Computed values

Ag5S2F2 in C2/m by DFT-r2SCAN -> average QTAIM atomic volume of Ag 19.1 Å^3, average QTAIM atomic volume of S 20.8 Å^3, average QTAIM atomic volume of F 12.8 Å^3
RbHg2RuBr8 in P-1 by r²SCAN+rVV10 -> average QTAIM atomic volume of Rb 30.2 Å^3, average QTAIM atomic volume of Hg 23.3 Å^3, average QTAIM atomic volume of Ru 14.4 Å^3, average QTAIM atomic volume of Br 34.0 Å^3
CsYZnTe2Se in Cmcm by r²SCAN+rVV10 -> average QTAIM atomic volume of Cs 37.6 Å^3, average QTAIM atomic volume of Y 15.8 Å^3, average QTAIM atomic volume of Zn 15.6 Å^3, average QTAIM atomic volume of Te 46.8 Å^3, average QTAIM atomic volume of Se 34.9 Å^3
Ca2Zn2Sn3 in Cmcm by DFT-r2SCAN -> average QTAIM atomic volume of Ca 15.6 Å^3, average QTAIM atomic volume of Zn 19.0 Å^3, average QTAIM atomic volume of Sn 35.0 Å^3
Er5Ga3 in P63/mcm by DFT-r2SCAN -> average QTAIM atomic volume of Er 20.2 Å^3, average QTAIM atomic volume of Ga 33.5 Å^3
MnGe2F6 in C2/c by r²SCAN+U -> average QTAIM atomic volume of Mn 10.4 Å^3, average QTAIM atomic volume of Ge 18.2 Å^3, average QTAIM atomic volume of F 14.5 Å^3
Mg2SnBi in P4/mmm by r²SCAN+rVV10 -> average QTAIM atomic volume of Mg 8.4 Å^3, average QTAIM atomic volume of Sn 40.0 Å^3, average QTAIM atomic volume of Bi 42.1 Å^3
LaAuIn4 in Cmcm by DFT-r2SCAN -> average QTAIM atomic volume of La 25.0 Å^3, average QTAIM atomic volume of Au 26.0 Å^3, average QTAIM atomic volume of In 24.9 Å^3
HfTa2AlC2 in P63/mmc by DFT-r2SCAN -> average QTAIM atomic volume of Hf 10.8 Å^3, average QTAIM atomic volume of Ta 15.3 Å^3, average QTAIM atomic volume of Al 16.8 Å^3, average QTAIM atomic volume of C 12.0 Å^3
Sr2NiSn2 in C2/m by DFT-r2SCAN -> average QTAIM atomic volume of Sr 21.2 Å^3, average QTAIM atomic volume of Ni 21.9 Å^3, average QTAIM atomic volume of Sn 37.9 Å^3
Sc5TiIr6 in Immm by DFT-r2SCAN -> average QTAIM atomic volume of Sc 9.4 Å^3, average QTAIM atomic volume of Ti 9.1 Å^3, average QTAIM atomic volume of Ir 23.3 Å^3
iron diantimonide in I4/mcm by DFT-r2SCAN -> average QTAIM atomic volume of Fe 13.2 Å^3, average QTAIM atomic volume of Sb 24.2 Å^3
Ra2SbI in R-3m by r²SCAN+rVV10 -> average QTAIM atomic volume of Ra 36.9 Å^3, average QTAIM atomic volume of Sb 62.8 Å^3, average QTAIM atomic volume of I 60.4 Å^3
Ti4WIr5 in P4/mmm by DFT-r2SCAN -> average QTAIM atomic volume of Ti 8.9 Å^3, average QTAIM atomic volume of W 13.5 Å^3, average QTAIM atomic volume of Ir 19.9 Å^3
Ta3RuRh2 in Imma by DFT-r2SCAN -> average QTAIM atomic volume of Ta 13.7 Å^3, average QTAIM atomic volume of Ru 17.7 Å^3, average QTAIM atomic volume of Rh 17.6 Å^3
SbO2H5Cl6 in C2/c by r²SCAN+rVV10 -> average QTAIM atomic volume of Sb 12.2 Å^3, average QTAIM atomic volume of O 18.0 Å^3, average QTAIM atomic volume of H 1.9 Å^3, average QTAIM atomic volume of Cl 30.4 Å^3
Ti2V in Cmmm by DFT-r2SCAN -> average QTAIM atomic volume of Ti 15.1 Å^3, average QTAIM atomic volume of V 19.6 Å^3
Y8Pd2Pt in C2/m by DFT-r2SCAN -> average QTAIM atomic volume of Y 21.1 Å^3, average QTAIM atomic volume of Pd 39.1 Å^3, average QTAIM atomic volume of Pt 44.5 Å^3
SrPd2Al9 in I41/amd by DFT-r2SCAN -> average QTAIM atomic volume of Sr 18.6 Å^3, average QTAIM atomic volume of Pd 28.9 Å^3, average QTAIM atomic volume of Al 14.7 Å^3
Y3PtAgAuIn3 in P-6 by DFT-r2SCAN -> average QTAIM atomic volume of Y 15.9 Å^3, average QTAIM atomic volume of Pt 29.3 Å^3, average QTAIM atomic volume of Ag 22.8 Å^3, average QTAIM atomic volume of Au 30.0 Å^3, average QTAIM atomic volume of In 24.1 Å^3
Li2(BH4)(NH2) in R-3 by DFT-r2SCAN -> average QTAIM atomic volume of Li 3.3 Å^3, average QTAIM atomic volume of B 3.6 Å^3, average QTAIM atomic volume of N 19.6 Å^3, average QTAIM atomic volume of H 8.6 Å^3
ScAuGa2 in Cmcm by DFT-r2SCAN -> average QTAIM atomic volume of Sc 11.9 Å^3, average QTAIM atomic volume of Au 24.5 Å^3, average QTAIM atomic volume of Ga 16.9 Å^3
Ti6SnSb in Amm2 by DFT-r2SCAN -> average QTAIM atomic volume of Ti 14.3 Å^3, average QTAIM atomic volume of Sn 28.3 Å^3, average QTAIM atomic volume of Sb 28.9 Å^3
V8Al3 in C2/m by DFT-r2SCAN -> average QTAIM atomic volume of V 13.6 Å^3, average QTAIM atomic volume of Al 14.2 Å^3
C36H26Cd2Cl4N8 in P-1 by r²SCAN+rVV10 -> average QTAIM atomic volume of Cd 17.2 Å^3, average QTAIM atomic volume of C 10.0 Å^3, average QTAIM atomic volume of N 13.0 Å^3, average QTAIM atomic volume of H 6.0 Å^3, average QTAIM atomic volume of Cl 34.3 Å^3
alpha-sodium vanadium oxyphosphate by r²SCAN+U -> average QTAIM atomic volume of Na 8.0 Å^3, average QTAIM atomic volume of V 7.0 Å^3, average QTAIM atomic volume of P 2.8 Å^3, average QTAIM atomic volume of O 14.0 Å^3
La6CoIrAu2 in P21/c by DFT-r2SCAN -> average QTAIM atomic volume of La 27.2 Å^3, average QTAIM atomic volume of Co 25.7 Å^3, average QTAIM atomic volume of Ir 33.4 Å^3, average QTAIM atomic volume of Au 38.8 Å^3
distrontium nitride in R-3m by r²SCAN+rVV10 -> average QTAIM atomic volume of Sr 32.8 Å^3, average QTAIM atomic volume of N 22.3 Å^3
La2IrPd3Al4 in P-4m2 by DFT-r2SCAN -> average QTAIM atomic volume of La 21.6 Å^3, average QTAIM atomic volume of Ir 28.9 Å^3, average QTAIM atomic volume of Pd 28.3 Å^3, average QTAIM atomic volume of Al 9.3 Å^3
Cs5KI6 in C2/m by r²SCAN+rVV10 -> average QTAIM atomic volume of Cs 42.1 Å^3, average QTAIM atomic volume of K 24.7 Å^3, average QTAIM atomic volume of I 64.2 Å^3
K3LiCe3S8 in R-3m by r²SCAN+rVV10 -> average QTAIM atomic volume of K 21.7 Å^3, average QTAIM atomic volume of Li 4.2 Å^3, average QTAIM atomic volume of Ce 18.5 Å^3, average QTAIM atomic volume of S 35.0 Å^3
U2Tc3Si5 in P4/mnc by DFT-r2SCAN -> average QTAIM atomic volume of U 20.0 Å^3, average QTAIM atomic volume of Tc 16.8 Å^3, average QTAIM atomic volume of Si 14.8 Å^3